With GGA-PBE, we obtain for MnHgS$_2$ (manganese mercury sulfide) in P$\bar{4}$m2 (remark: not the ground state) a bulk modulus of 56 GPa.
Calculations on SnGe in R3m (+3% biaxial strain in the (0001) plane, other dimensions held) with GGA-PBEsol (remark: doubtful) yield an energy relative to the unstrained cell of 17.17 meV/atom.
With r2SCAN+rVV10, we obtain for MoOs2Al in Fm-3m a density of states within about 0.2 eV of the Fermi level of 0.606 states/eV per atom and a mean Fermi velocity of 3.643 10⁵ m/s.
With SevenNet-l3i5 (machine-learned potential), we obtain for CaAl$_2$ZrO$_6$ (calcium aluminum zirconium oxide) in R32 (remark: without LO-TO splitting) a top optical phonon of 747 cm⁻¹.